{"formula": "Ta2CrIr", "sg": "P4/mmm", "xc": "HSE06", "cell volume per atom [Å3/atom]": 15.2}
{"formula": "SrSbNO2", "sg": "Ima2, orthorhombic", "xc": "PBEsol", "cell volume per atom [Å3/atom]": 13.2}